## niobium pentoxide (100) (C2/c)/tungsten mononitride (0001) (P-6m2) interface
r2SCAN+rVV10 results
remark: this method missed its lab check
bulk static ε_zz of the film material (z along the film normal): 39.3
high-frequency relative permittivity ε_∞ of the film's bulk crystal along the interface normal: 5.78

## Pm-3m YPt3(100) on Fm-3m Co(100)
r2SCAN+rVV10 results
work of separation: 4.23 J/m2
shortest interfacial contact distance: 2.53 angstrom
contact potential difference Φ(YPt3) − Φ(Co): 0.62 eV

## crystalline PtRu/amorphous hafnium oxide interface
r2SCAN with HSE06 band edges results
remark: a learned potential made the glass; doubtful
p-type Schottky barrier height: 2.853 eV

## niobium(100) (Im-3m)/Ba4As2O(001) (I4/mmm) interface
r2SCAN+rVV10 results
shortest interfacial contact distance: 2.66 angstrom
potential step due to the interface dipole: 1.55 eV

## CsAgO(101) (I4/m)/magnesium germanium phosphide (100) (I-42d) heterointerface
r2SCAN+rVV10 with HSE06 band edges results
E_v(CsAgO) - E_v(MgGeP2): 0.22 eV
E_c(CsAgO) - E_c(MgGeP2): 0.87 eV

## silver gallium selenide (101) (I-42d)/CaNb2O4(100) (Pbcm) heterointerface
r2SCAN+rVV10 with HSE06 band edges results
E_v(AgGaSe2) - E_v(CaNb2O4): -0.96 eV
E_c(AgGaSe2) - E_c(CaNb2O4): -1.67 eV

## crystalline Al3Mo/amorphous zirconia interface, with 4.5 interfacial O atoms per nm²
r²SCAN results
remark: a learned potential made the glass; this method failed its lab check
effective work function: 3.578 eV

## RuAl(110) on YB2(10−11) (aluminium diboride structure)
r2SCAN+rVV10 results
work of separation: 3.35 J/m2
adhesion energy W_ad (capped at twice the metal's surface energy): 3.35 J/m2
angle of contact: 76 °
metal–substrate distance: 1.92 angstrom